Crystal, Symmetry, Method, Result
cubic antiperovskite Sr3SiO, Pm-3m, r2SCAN+rVV10, theoretical density 4.04 g/cc; ΔE vs. competing phases 12 meV atom⁻¹; cohesive energy E_c 4.21 eV per atom
CoMoTe4, P63/mmc, r2SCAN+rVV10, rigidity modulus 26 GPa; elastic modulus 65 GPa
yttrium palladium selenide (YPd3Se4), No. 223, r2SCAN meta-GGA, rigidity modulus 21 GPa; elastic modulus 58 GPa
rubidium copper tantalum telluride (Rb2CuTaTe4), No. 70, r2SCAN meta-GGA, ΔH_f -0.79 eV per atom